First-principles data

[r2SCAN+rVV10] C12H16AuS8 [P1]: Im ε_inter at ħω = 0.5 eV = 4.3, Im ε_inter at ħω = 0.75 eV = 1.2, Im ε_inter at ħω = 1 eV = 0.34, Im ε_inter at ħω = 1.25 eV = 0.15, Im ε_inter at ħω = 1.5 eV = 0.33, Im ε_inter at ħω = 2 eV = 0.13
[r²SCAN] ordered SrCu₂Ge₁.₅Si₀.₅ [P4̄m2, No. 115]: Im ε_inter at ħω = 3 eV = 8.4, Im ε_inter at ħω = 5 eV = 7.8
[r²SCAN] ScMg₃Ni₄ [P4/mmm, No. 123]: Im ε_inter at ħω = 3 eV = 12, Im ε_inter at ħω = 5 eV = 5.5
[r²SCAN] Y₈PtIn₂ [C2/m, No. 12]: Im ε_inter at ħω = 0.5 eV = 56, Im ε_inter at ħω = 0.75 eV = 41, Im ε_inter at ħω = 1 eV = 36, Im ε_inter at ħω = 1.25 eV = 28, Im ε_inter at ħω = 1.5 eV = 25, Im ε_inter at ħω = 2 eV = 16